Calculated properties

compound	case	theory	remark	squared thickness-mode coupling factor k_t² [%]
germanium-doped wurtzite AlN (18.8% of the cation sites) with 6.25% compensating cation vacancies	zero stress, one Al36Ge9N48 special quasirandom structure (SQS)	DFT-LDA	the same calculation in r2SCAN+rVV10 missed its lab check	7.8